DFT results

| Crystal | Space group | Case | Method | Remark | Hole mass (harmonic mean over directions) [m_e] |
|---|---|---|---|---|---|
| C6H4Br2S | P21/c | at 0.5 GPa | SG4 | - | 2.299 |
| PbAl2HfO6 | Amm2 | - | GGA-PBEsol | doubtful | 1.192 |